[r²SCAN] amorphous multicomponent oxide with In, Ga and Zn cations in a mole ratio of 4:1:1, In atom (bonded to 4 O and 1 H; to 5 O without the defect; 2.02 Å from the defect) at an O vacancy holding one H (charge -1; as H on metal; the missing O was bonded to 3 In; nearest metals In at 2.0 Å, In at 2.1 Å, In at 2.3 Å, In at 3.1 Å and In at 3.3 Å) (remark: such values missed their lab check, which had only other elements; a learned potential made the glass; metals trap two of the electrons, and in HSE06 such forms are almost never as stable as charge +1; includes a lasting rearrangement of the glass): indium-115 quadrupolar coupling C_Q = 292 MHz, asymmetry parameter of the nuclear quadrupole interaction = 0.56
[r2SCAN+rVV10 on r2SCAN geometries] interstitially incorporated Rh in amorphous CaMgSi2O6, charge +1, mean over cells (remark: not checked against measurements; a learned potential made the glass; a lower path may be missing): migration barrier over 10 Å from the lowest-energy site = 2.03 eV